DFT results

crystal, case, theory, remark, result
amorphous InGaZnO4 of low density (5.53 g/cm³), "O atom (bonded to 2 Ga and 1 Zn; 2.67 Å from the defect) at an O vacancy (charge +2; the missing O was bonded to 2 In and 1 Zn; nearest metals Zn at 2.8 Å, In at 2.9 Å, Zn at 3.2 Å, In at 3.3 Å and Ga at 3.6 Å)", HSE06 on r²SCAN geometries, such values missed their lab check; a learned potential made the glass, NQCC C_Q for ¹⁷O 5.03 MHz
a-Ga-Zn-O (cation ratio Ga:Zn = 1:1), "O atom (bonded to 2 Ga and 1 Zn; 3.05 Å from the defect) at an O vacancy (charge 0; the missing O was bonded to 1 Ga and 3 Zn; nearest metals Zn at 1.5 Å, Ga at 1.7 Å, Zn at 1.8 Å, Zn at 2.5 Å and Ga at 3.3 Å)", HSE06 on r²SCAN geometries, such values missed their lab check; a learned potential made the glass, NQCC C_Q for ¹⁷O 5.79 MHz
a-In-Zn-O (cation ratio In:Zn = 1:5), "O atom (bonded to 1 In and 3 Zn; 3.50 Å from the defect) at an O vacancy holding two H (charge 0; as two H on metals; the missing O was bonded to 3 In; nearest metals In at 2.0 Å, In at 2.3 Å, In at 2.8 Å, Zn at 3.5 Å and Zn at 3.6 Å)", LAK on r²SCAN geometries, such values missed their lab check; a learned potential made the glass, NQCC C_Q for ¹⁷O 2.60 MHz
"amorphous mixed oxide of indium, gallium and zinc in the atomic proportions 4:1:1", "O atom (bonded to 4 In; to 3 In and 1 Zn without the defect; 2.55 Å from the defect) at interstitial H (charge -1; as H on metal; nearest metals Zn at 1.7 Å, In at 2.1 Å, Ga at 2.2 Å, In at 3.2 Å and In at 3.7 Å)", LAK on r²SCAN geometries, such values missed their lab check; a learned potential made the glass; usually not the lowest form at this charge; includes a lasting rearrangement of the glass, NQCC C_Q for ¹⁷O 2.82 MHz
"amorphous mixed oxide of indium, gallium and zinc in the atomic proportions 3:1:2", "O atom (bonded to 1 In, 1 Ga and 1 Zn at 1.81 to 2.09 Å), quenched, defect-free, sample ID 6", r²SCAN with semicore states, such values missed their lab check; a learned potential made the glass, NQCC C_Q for ¹⁷O 4.80 MHz
"amorphous mixed oxide of indium, gallium and zinc in the atomic proportions 2:1:3", "O atom (bonded to 3 In; to 3 In and 1 Zn without the defect; 2.50 Å from the defect) at interstitial H (charge +1; as a hydroxyl; nearest metals Zn at 2.4 Å, Zn at 2.4 Å, In at 2.7 Å, In at 2.8 Å and In at 2.8 Å)", DFT (r2SCAN), such values missed their lab check; a learned potential made the glass, NQCC C_Q for ¹⁷O 2.68 MHz; electric field gradient asymmetry parameter 0.16
amorphous In-Ga-Zn oxide (In:Ga:Zn = 4:2:3), "O atom (bonded to 1 In, 2 Ga and 1 Zn; to 1 In and 2 Ga without the defect; 3.68 Å from the defect) at interstitial H (charge -1; as a hydroxyl; nearest metals Ga at 2.4 Å, Zn at 2.6 Å, Zn at 2.8 Å, In at 2.9 Å and Ga at 3.0 Å)", HSE06 on r²SCAN geometries, "such values missed their lab check; a learned potential made the glass; metals trap two of the electrons, and in HSE06 such forms are almost never as stable as charge +1", NQCC C_Q for ¹⁷O 2.62 MHz
amorphous In-Ga-Zn oxide (In:Ga:Zn = 10:1:1), "O atom (bonded to 4 In at 2.12 to 2.30 Å) (the lower in coupling of 2 such), defect-free, quenched sample 4", r²SCAN with semicore states, such values missed their lab check; a learned potential made the glass, NQCC C_Q for ¹⁷O 1.34 MHz
amorphous In-Ga-Zn oxide (In:Ga:Zn = 2:1:1), "O atom (bonded to 2 In and 1 Ga; 3.52 Å from the defect) at interstitial H (charge +1; as a hydroxyl; nearest metals Ga at 2.5 Å, In at 2.7 Å, In at 3.0 Å, In at 3.3 Å and Zn at 3.5 Å)", HSE06 on r²SCAN geometries, such values missed their lab check; a learned potential made the glass, NQCC C_Q for ¹⁷O 4.60 MHz
a-In-Ga-O (cation ratio In:Ga = 1:1), "O atom (bonded to 2 In and 1 Ga; 3.86 Å from the defect) at interstitial H (charge -1; as a hydroxyl; nearest metals Ga at 2.3 Å, In at 2.5 Å, In at 2.7 Å, In at 2.7 Å and In at 2.9 Å)", LAK on r²SCAN geometries, "such values missed their lab check; a learned potential made the glass; metals trap two of the electrons, and in HSE06 such forms are almost never as stable as charge +1", NQCC C_Q for ¹⁷O 4.78 MHz
"amorphous mixed oxide of indium, gallium and zinc in the atomic proportions 2:2:1", "O atom (bonded to 2 In and 1 Ga; 3.18 Å from the defect) at interstitial H (charge -1; as H on metal; nearest metals Ga at 1.8 Å, In at 2.0 Å, In at 2.7 Å, In at 3.0 Å and Ga at 3.0 Å)", HSE06 on r²SCAN geometries, such values missed their lab check; a learned potential made the glass; usually not the lowest form at this charge, NQCC C_Q for ¹⁷O 5.32 MHz
"amorphous mixed oxide of indium, gallium and zinc in the atomic proportions 3:1:1", "O atom (bonded to 2 In and 1 Ga at 1.82 to 2.09 Å), quenched, defect-free, sample ID 4", r²SCAN with semicore states, such values missed their lab check; a learned potential made the glass, NQCC C_Q for ¹⁷O 5.27 MHz
"amorphous mixed oxide of indium, gallium and zinc in the atomic proportions 1:1:2", "O atom (bonded to 1 Ga and 2 Zn; 3.05 Å from the defect) at an O vacancy holding one H (charge +1; as H on metal; the missing O was bonded to 2 In and 2 Zn; nearest metals Zn at 1.9 Å, In at 2.1 Å, In at 2.5 Å, Zn at 3.0 Å and Ga at 3.4 Å)", HSE06 on r²SCAN geometries, such values missed their lab check; a learned potential made the glass, NQCC C_Q for ¹⁷O 5.34 MHz
a-In-Zn-O (cation ratio In:Zn = 1:3), "O atom (bonded to 1 In and 3 Zn; 3.51 Å from the defect) (the higher in coupling of 2 such) at an O vacancy (charge +2; the missing O was bonded to 2 In and 2 Zn; nearest metals Zn at 1.8 Å, Zn at 2.4 Å, In at 2.6 Å, Zn at 2.6 Å and In at 2.7 Å)", HSE06 on r²SCAN geometries, such values missed their lab check; a learned potential made the glass, NQCC C_Q for ¹⁷O -2.13 MHz
"amorphous mixed oxide of indium, gallium and zinc in the atomic proportions 1:3:6", "O atom (bonded to 1 In, 2 Ga and 1 Zn; 2.89 Å from the defect) at an O vacancy (charge 0; the missing O was bonded to 1 Ga and 2 Zn; nearest metals Zn at 1.6 Å, Ga at 1.6 Å, Zn at 2.2 Å, Zn at 2.6 Å and Ga at 3.3 Å)", LAK on r²SCAN geometries, such values missed their lab check; a learned potential made the glass, NQCC C_Q for ¹⁷O 3.56 MHz